{"compound": "h-BN", "space_group": "P63/mmc", "system": "Al on B's site next to a vacancy of N, at the measured lattice, charge 0, spin 1/2, about C2 symmetry, nucleus: N with 3 B at 1.43 to 1.47 Å, 1.43 Å from the atom with the most spin, mean of 2 alike", "method": "HSE06", "isotropic ¹⁴N hyperfine coupling a [MHz]": 15.8, "axial ¹⁴N hyperfine coupling b (A∥ = a + 2b) [MHz]": 2.30, "quadrupole coupling eQVzz/h of ¹⁴N [MHz]": -0.27, "field-gradient asymmetry η": 0.21, "net spin on the atom (in its Voronoi cell) [electrons]": 0.030, "net s spin on the atom (in its PAW sphere) [electrons]": 0.005}
{"compound": "short-circuited TiN(111)/wz-Al0.67Sc0.33N(0001)/TiN(111) heterostructure with each electrode terminated by its Ti plane", "system": "8 cation planes thick, ordered alloy with zigzag chains of the rarer cation, rock-salt TiN strained to fit the film, single domain, with In in place of all the outermost cations at its top interface, polarized toward the top interface", "method": "r2SCAN+rVV10", "remark": "not checked against measurements; the electrode is strained by up to 5.6%; an interface reacted", "out-of-plane polarization in the film's middle as a share of the bulk's [%]": 102}
{"compound": "TiB2", "space_group": "P6/mmm", "system": "AlB2-type, (10-10)[-12-10] shear, other stress components relaxed", "method": "PBEsol", "true shear stress (at 1.4% shear strain) [GPa]": 4.25, "true shear stress (at 3.5% shear strain) [GPa]": 10.6, "true shear stress (at 7% shear strain) [GPa]": 21.0, "true shear stress (at 10.5% shear strain) [GPa]": 31.0, "true shear stress (at 14% shear strain) [GPa]": 40.4, "true shear stress (at 17.5% shear strain) [GPa]": 48.9}
{"compound": "a-InZnO (In:Zn = 2:1)", "system": "In atom (bonded to 5 O; 3.34 Å from the defect) at an O vacancy holding two H (charge 0; as two H on metals; the missing O was bonded to 3 In and 1 Zn; nearest metals In at 2.0 Å, In at 2.1 Å, In at 2.4 Å, Zn at 2.7 Å and In at 3.3 Å)", "method": "HSE06 on r2SCAN geometries", "remark": "such values missed their lab check, which had only other elements; a learned potential made the glass", "quadrupole coupling C_Q of ¹¹⁵In [MHz]": -190}